Simulation summary

| Crystal | Symmetry | Case | Theory | Remark | Result | measured |
|---|---|---|---|---|---|---|
| In6GaP7 | R3, #146 | - | PBEsol | - | atomic volume 24.6 Å3/atom | - |
| NbSeSH | R3m, #160 | -3% [11-20] uniaxial strain | HSE06+D3 | - | lattice parameter along the a axis 3.339 Å; c-axis length 19.43 Å; density 5.551 g cm⁻³; mean NN distance 2.203 Å; min. S–1NN distance 2.476 Å; maximum first-shell S–neighbour separation r_max 2.580 Å | - |
| Tb2O2Se | I4/mmm, #139 | - | PBEsol | - | largest single-site spin moment (m_max) 5.796 μ_B | Tb2O2Se (P-3m1): ordered moment = 6.5 μB (for Tb, 1.5 K) |
| Cu4Ag3Sn3 | P3m1, #156 | ε_biax = -1.5% in the (0001) plane | r2SCAN | - | atomic volume 18.5 Å3/atom | - |
| Co3Ni7 | Amm2, #38 | +2% [100] uniaxial strain | PET-OMat-S (machine-learned potential) | - | strain energy Es 2.156 meV atom⁻¹; σ (uniaxial, tension positive) 3.274 GPa | - |
| Hf2NbMo3 | R-3m, #166 | ε_biax = +2% in the (0001) plane | PET-MAD-S 1.6 (machine-learned potential) | - | strain energy Es 13.69 meV atom⁻¹; average of the two in-plane principal stresses (tension taken as positive) 5.476 GPa | - |
| ScFe2Ga4 | I4/mmm, #139 | at a pressure of 2 GPa | MS1 | - | magnetization M 0.53 μ_B/atom | - |
| CaC2-II | - | - | PBEsol | - | Debye temperature (elastic) 375.1 K | - |
| Au2Cu2O3 | I41/amd, #141 | - | HSE06 | doubtful | magnetization M 0.29 μ_B/atom | - |
| PbZn2O3 | Immm | at 10 GPa | AM05 | - | CBM effective mass 0.90 m0 | - |
| VSnSe3Te | Cm | - | OFR2 | doubtful: it includes the strain energy of another functional's geometry | formation energy from the elements -0.45 eV per atom | - |
| CoPtCu5 | Cm | +2% biaxial strain in the (001) plane | vdW-DF-cx | - | magnetization M 0.24 μ_B/atom | - |
| PdGeSe4 | P2/m, #10 | (100) in-plane biaxial strain of +3%, no out-of-plane cell relaxation | r2SCAN+D3(BJ) | - | calculated energy band gap 0.00 eV | - |
| Ba2Li2STeF2 | P4mm | - | MN15 | - | calculated energy band gap 4.56 eV | - |
| Ti2PBi | P63/mmc, #194 | - | LDA | - | elastic stiffness coefficient c33 191.5 GPa; elastic stiffness coefficient c44 113.2 GPa; polycrystalline Poisson's ratio ν (Hill average) 0.263; longitudinal sound velocity vl (polycrystalline) 5.259 km s⁻¹; speed of sound (shear waves, polycrystal) 2.982 km s⁻¹; Debye temperature (elastic) 378.0 K | - |
| FeCoPI | - | two-dimensional structure, under an in-plane biaxial strain of +2% | LDA | doubtful | workfunction 3.30 eV | - |
| C24H16S2 | P21, #4 | at a pressure of 1 GPa | rVV10 | - | maximum first-shell S–neighbour separation r_max 1.775 Å; volume change -5.682 % | - |
| Hf2SnSiO8 | Imm2, #44 | - | PBEsol | - | harmonic mean of the directional hole effective masses 1.701 m0 | - |
| PtInGa | P4/nmm | - | HSE12+SOC | - | N(E) within ~0.2 eV of EF 0.319 states/eV per atom | - |
| In2AlSe4 | I-4, #82 | ε_biax = -1.5% in the (001) plane | r2SCAN | - | lattice strain perpendicular to the (001) planes 2.322 % | - |
| MnRhCoAl | P-43m, #215 | - | HSE06 | doubtful: it includes the strain energy of another functional's geometry | E − E(F-43m ordering) -0.140 meV atom⁻¹ | - |
| CaCuO2 | P4/mmm | +5.4% shear strain between [001] and [100] | r2SCAN | - | mean NN distance 2.043 Å; min. Ca–1NN distance 2.419 Å; maximum first-shell Ca–neighbour separation r_max 2.551 Å | - |
| YNi4B | P6/mmm, #191 | at a pressure of 2.5 GPa | r2SCAN | - | volume change -1.402 % | - |
| FeSn2C6P6 | P-31m, #162 | - | LDA | doubtful: the gap is so narrow that the bands may be inverted | harmonic mean of the directional hole effective masses 0.359 m0 | - |
| WRu4NiAl2 | R-3m, #166 | - | r2SCAN+rVV10 | - | formation energy from the elements -0.36 eV per atom | - |
| ZrSnS4 | P-4m2, #115 | - | PET-OMat-S (machine-learned potential) | - | isotropic shear modulus μ (Hill approximation) 23.52 GPa; Hill Young's modulus EH 58.25 GPa; elastic stiffness coefficient c11 79.11 GPa; elastic stiffness coefficient c12 11.58 GPa; elastic stiffness coefficient c13 24.41 GPa; elastic stiffness coefficient c33 55.96 GPa | - |
| Nb2TaAu2 | I4/mmm, #139 | - | PET-MAD-S 1.6 (machine-learned potential) | - | formation energy from the elements -0.18 eV per atom | - |
| CdPd5AlGa | I4mm, #107 | - | PET-OMat-S (machine-learned potential) | - | atomic volume 15.5 Å3/atom | - |
| Zr2WSi2 | P4/mbm | - | r2SCAN | - | atomic volume 17.0 Å3/atom | - |
| CoMnNi4 | Pm, #6 | - | PET-OMat-S (machine-learned potential) | - | formation energy from the elements -0.01 eV per atom | - |
| NaCuMnSe2 | Cm, #8 | ε_biax = +1.6% in the (001) plane | r2SCAN | - | CBM effective mass 0.20 m0 | - |
| AgYTe2 | I-42d, #122 | - | TM | - | harmonic mean of the directional hole effective masses 1.158 m0 | - |